Computed values

monoclinic Cu$_{2}$CdSiSeTe$_{3}$ (Cm) by r²SCAN → lowest optical phonon frequency at Γ (imaginary shown as negative) 44.96 1/cm
monoclinic BaGeAs$_{2}$O$_{8}$ (C2/m), ε$_{biax}$ = -1% in the (001) plane by r²SCAN (remark: without LO-TO splitting) → highest Γ-point phonon frequency 941 1/cm